Simulation summary

At the DFT-r2SCAN level, C impurity at the bcc-Mo Σ19(116)[1-10] STGB (1 solute atom per 0.61 nm²) (remark: not checked against measurements) shows a ΔE_seg,FS from interstitial bulk Mo, minimum-energy site on either fracture surface, negative if bound of -2.70 eV.